Computed values

When the metal atom (of those within 4 Å) whose 1s level changes most at an O vacancy (charge +2) in amorphous In2O3 is calculated with HSE06 on r2SCAN geometries (remark: such values missed their lab check, which had only other elements; a learned potential made the glass; some sites aren't minima in HSE06; some sites include a lasting rearrangement of the glass), the size of the quadrupole coupling C_Q of ¹¹⁵In (mean over 29 sites where that is In) is 273 MHz, the size of the quadrupole coupling C_Q of ¹¹⁵In (lowest of 29 sites where that is In) is 113 MHz, the size of the quadrupole coupling C_Q of ¹¹⁵In (highest of 29 sites where that is In) is 405 MHz, the scatter (1σ) of the size of the quadrupole coupling C_Q of ¹¹⁵In (over 29 sites where that is In) is 78 MHz, the size of the quadrupole coupling C_Q of ¹¹⁵In (mean over the 6 sites where it's bonded to 4 O) is 290 MHz and the size of the quadrupole coupling C_Q of ¹¹⁵In (mean over the 21 sites where it's bonded to 5 O) is 280 MHz.